DFT-HSE06 predicts that a neutral vacant molybdenum site (Va_Mo) (site 2 of 2) in Mo4W3 [I4/mmm] (35-atom supercell) has a density of states within about 0.4 eV of the Fermi level of 0.430 states/eV per atom.